Calculations on the band of the skeletal bend at CH bonded to two C and three Mo (the highest in wavenumber of 5 such; one mode per cell) at the reacting site after the step Pt(MeCp)Me3 → Pt(MeCp)Me2* + Me* on bare Mo(110) (1.1 nm² cell) with rev-vdW-DF2 (remark: such values missed their lab check in r2SCAN+rVV10; other bonds also changed, which the equation doesn't show; the product may have lower forms) yield an ω_harm of 661 cm⁻¹.